With LDA, we obtain for trigonal Mn<sub>2</sub>FeNi<sub>9</sub> [P-3m1] a net moment of 1.18 μB/atom.